Computed values

Compound, Symmetry, System, Theory, Remark, Result
Al3 Co4 Ta1, I4/mmm, "(100)-oriented surface, 6.1-Å-thick slab", HSE06, doubtful: it includes the strain energy of another functional's geometry, surface energy 2.17 J/m2
Ba2CuO3, Immm, "Nb substituting for Cu, 1 in 5", HSE06, -, density of states within about 0.4 eV of the Fermi level 0.123 states/eV per atom
Cu1 Rh2 Zr1, Fm3̄m, "neutral Zr vacancy defect (VZr), supercell size: 32 atoms", PBEsol, -, density of states within about 0.4 eV of the Fermi level 0.783 states/eV per atom
NbVMo2Pt8, Fmmm, -, PBEsol, -, volume 14.9 Å³/atom
ordered Hg₀.₂₅Zn₀.₇₅Te, Pm, "neutral Zn vacancy defect (VZn) (site 2 of 3), 32-atom simulation cell, with respect to the elemental phases", LDA, doubtful: it includes the strain energy of another functional's geometry, formation energy 2.23 eV
Ca1 Sn2 Te3, P3̄m1, "(112̄0)-oriented surface, 4.5-Å-thick slab", r2SCAN, -, ionization energy 5.14 eV
As1 La2 O2 P1 Pd2, P4mm, "neutral As-on-P antisite defect (AsP), supercell size: 32 atoms", r2SCAN+D3(BJ)+SOC, -, density of states within about 0.4 eV of the Fermi level 0.380 states/eV per atom
ordered Ba₀.₅Sr₀.₅, -, "(001)-oriented film, t ≈ 10 Å, outermost Sr atoms replaced with La", PBEsol, -, mean distance to the nearest neighbour 3.983 Å; height between the outermost atoms 7.331 Å; distance from a replaced site to the nearest atom of the rest of the film 3.897 Å
Ir1 Si1 Y1, Pnma, "(010)-oriented surface, 4.2-Å-thick slab", PBEsol, -, work function 3.08 eV
Au2 Bi3, P6₃/mmc, "(0001)-oriented surface, 6.7-Å-thick slab", PBEsol, -, work function 4.33 eV
Ga3PAs2, P3m1, "neutral Ga vacancy (site 4 of 6), 36-atom cell", r2SCAN, -, mean outward shift of the defect site's first shell of neighbours -0.246 Å; largest shift of a host atom 0.251 Å
ordered Hf₀.₅Zr₀.₅TaSn, Fmm2, -, PET-OMat-S (machine-learned potential), -, shear modulus (Hill average) 41.67 GPa; Young's modulus (Hill average) 112.9 GPa; elastic constant C11 164.5 GPa; elastic constant C12 145.0 GPa; elastic constant C13 70.69 GPa; elastic constant C33 267.9 GPa